First-principles data

crystal; space group; case; method; lowest optical phonon frequency at Γ (imaginary shown as negative) [1/cm]
Ti4PAsBiSb; #10; (001) plane strained biaxially by +3%; r2SCAN; 60.01
Cu2ZrCl6; #146; -; HSE06+D3(BJ); 54.39
MgZn4S3Se2; #160; +3.6% strain applied along the [1-100] axis; r2SCAN; 39.79
Sn4SSeTe2; #166; -; PBEsol; 18.78
Hf3VAl2C2; #156; -; PBEsol; 60.86
Ba2Rh2Zn; #166; biaxially strained by -2.4% in the (0001) plane, cell otherwise fixed; PBEsol; 26.89
Ti4Ru3Al; #47; -; PET-OMat-S (machine-learned potential); 95.01
Al4NSb3; #121; +1.5% strain applied along the [110] axis; r2SCAN; 90.83